Simulation summary

rhombohedral KRhSe<sub>2</sub> in R-3m, no. 166 was studied in DD-RSH-CAM, where its calculated band gap equals 1.92 eV. tetragonal Au<sub>2</sub>ZnAsS<sub>4</sub> in I-42m, no. 121 was studied in r2SCAN+SOC, where its calculated band gap equals 0.00 eV. monoclinic BaAgBiSe<sub>3</sub> in P2<sub>1</sub>/m, no. 11 was studied in HSE06, where its calculated band gap equals 1.54 eV. Within revTPSS, rhombohedral GeSi<sub>8</sub>C in R3m, no. 160 (under 4 GPa) is found to have a calculated band gap of 0.00 eV.